compound; space group; functional; remark; result; measured
Pt5Ge; C2/m; DFT (r2SCAN); -; "ρ 18.93 g/cm³; E_compound − E_competing phases 16 meV atom⁻¹; E_coh per atom 5.58 eV atom⁻¹; electronic density of states at the Fermi level N(EF) 0.67 per eV per atom"; -
Rh5Ga2As; No. 55; DFT (r2SCAN); -; magnetization M 0.00 μ_B/atom; -
Cr2AlC MAX phase(10-10); No. 194; DFT (r2SCAN); on (10−10), O next to Al and Cr, H to Cr; EFS(H2O dissociation, adjacent fragments, r²SCAN) -1.78 eV; -
ordered Ga0.25Al0.75As; No. 215; QSGW with the vertex; -; "vertex-corrected QSGW band gap 2.22 eV; Eg^dir (QSGW + vertex) 2.49 eV"; Ga0.25Al0.75As (alloy, F-43m): band gap 2.0 eV (300 K, indirect, Schottky barrier photoresponse), smallest direct gap 2.42 eV (300 K, Schottky barrier photoresponse)